DFT results

Ag2FrRbTe2 (space group #164), sheared by +1.12% between the [11-20] and [1-100] axes by DFT (PBEsol) → lowest optical phonon at the zone centre (negative if imaginary) 34.44 cm⁻¹
In2Ga2P3Sb (space group R3m), on the lattice of In2Ga2As3Sb by PET-OMAD-S (machine-learned potential) → lowest optical phonon at the zone centre (negative if imaginary) 43.50 cm⁻¹
rock-salt NY (space group #225), +1.5% equibiaxial strain in (001) by HISS → lowest optical phonon at the zone centre (negative if imaginary) 194.7 cm⁻¹
Al2As3Ga2Sb (space group #38) by PET-MAD-S 1.6 (machine-learned potential) → lowest optical phonon at the zone centre (negative if imaginary) 50.71 cm⁻¹, mean lattice thermal conductivity at 300 K 27.80 W/(m K), mean lattice thermal conductivity at 300 K with a single isotope of each element 28.31 W/(m K)